When K2MgZnF6 (Fm-3m) is calculated with DFT (LDA), the energy of mixing from KZnF3 and KMgF3 in the Pm-3m structure is 6.704 meV/atom.